{"compound": "monoclinic O3 Sb1 Y3", "space_group": "C2/m", "method": "DFT-r2SCAN", "vibrational frequency with the highest IR intensity [cm-1]": 359, "highest infrared intensity among the vibrational modes [km/mol]": 1899, "total integrated IR intensity [km/mol]": 7723, "largest ωLO among the polar modes [cm-1]": 590}
{"compound": "rhombohedral Ce2 F4 Se1", "space_group": "R-3m", "method": "r²SCAN+U and HSE06", "vibrational frequency with the highest IR intensity [cm-1]": 174, "highest infrared intensity among the vibrational modes [km/mol]": 1124, "total integrated IR intensity [km/mol]": 2831, "largest ωLO among the polar modes [cm-1]": 438}
{"compound": "hexagonal GaTe", "space_group": "P63/mmc", "method": "r²SCAN+rVV10 and r²SCAN", "vibrational frequency with the highest IR intensity [cm-1]": 181, "highest infrared intensity among the vibrational modes [km/mol]": 185, "total integrated IR intensity [km/mol]": 197, "largest ωLO among the polar modes [cm-1]": 203}
{"compound": "monoclinic C4H8BNaO4", "space_group": "C2/c", "method": "r²SCAN+rVV10 and r²SCAN", "vibrational frequency with the highest IR intensity [cm-1]": 1077, "highest infrared intensity among the vibrational modes [km/mol]": 1033, "total integrated IR intensity [km/mol]": 3816, "largest ωLO among the polar modes [cm-1]": 3077}
{"compound": "rhombohedral B6 Ba7 Mn1 O18", "space_group": "R-3", "method": "r²SCAN+U and HSE06", "vibrational frequency with the highest IR intensity [cm-1]": 1111, "highest infrared intensity among the vibrational modes [km/mol]": 7663, "total integrated IR intensity [km/mol]": 27077, "largest ωLO among the polar modes [cm-1]": 1336}
{"compound": "rhombohedral S4 Sb2 Sr3 Te2", "space_group": "R-3m", "method": "r²SCAN+rVV10 and r²SCAN", "vibrational frequency with the highest IR intensity [cm-1]": 179, "highest infrared intensity among the vibrational modes [km/mol]": 1496, "total integrated IR intensity [km/mol]": 6410, "largest ωLO among the polar modes [cm-1]": 292}
{"compound": "orthorhombic Cs3 S4 Sb1", "space_group": "Pnma", "method": "r²SCAN+rVV10 and r²SCAN", "vibrational frequency with the highest IR intensity [cm-1]": 380, "highest infrared intensity among the vibrational modes [km/mol]": 290, "total integrated IR intensity [km/mol]": 1395, "largest ωLO among the polar modes [cm-1]": 400}
{"compound": "RbAuO2", "space_group": "Cmcm", "method": "DFT-r2SCAN", "vibrational frequency with the highest IR intensity [cm-1]": 550, "highest infrared intensity among the vibrational modes [km/mol]": 1210, "total integrated IR intensity [km/mol]": 1572, "largest ωLO among the polar modes [cm-1]": 673}